Computed values

crystal, space group, case, theory, result
C49 TiSi2, -, +3% uniaxial strain parallel to [001], r²SCAN, longest Si–neighbour distance in the first coordination sphere 3.184 Å; ⟨ε_⊥⟩ -0.710 %
MgHg3S4, "I-42m, No. 121", -, PBEsol, K_0 59 GPa
Mg2SeTe, R-3m, -, rMS-RPBEl, harmonic mean of the directional hole effective masses 0.332 m_0; structural energy difference relative to the P3m1 form 58.92 meV atom⁻¹
Ti6Sn2O, "P-3m1, No. 164", -, PBEsol, density of electronic states g(E) within roughly 0.2 eV on either side of the Fermi level 0.988 states/eV per atom